Calculated properties

low quartz (O₂Si), substitutional P impurity at the Si site paired with a substitutional F impurity at the O site, charge +1, spin 1/2, about C1 symmetry, nucleus: O with 2 Si at 1.61 to 1.62 Å, 3.32 Å from the atom with the most spin
functional: r2SCAN on HSE06 geometries
remark: this charge is never the stable one; in a test radical the isotropic part was over 25% off the all-electron value
isotropic part of the ¹⁷O hyperfine tensor: -3.53 MHz
¹⁷O dipolar hyperfine coupling T (A∥ = a_iso + 2T): -1.19 MHz